Simulation summary

Crystal, Symmetry, Functional, Elastic tensor component C44 [GPa], Isotropic Poisson ratio (VRH), vL (polycrystal) [km s⁻¹], Polycrystalline shear wave velocity [km s⁻¹], Elastic-constant Debye temperature TD [K]
Ca2TaHfO6, R3, MACE-MPA-0 (machine-learned potential), 71.27, 0.327, 5.669, 2.875, 407.6